Calculated properties

Q: What does r²SCAN (VASP) give for oxygen on Ru(0001), after 17 L of O2 at 300 K?
A: The E_ads of the last O atoms is -2.40 eV and the mean adsorption energy of oxygen is -2.85 eV.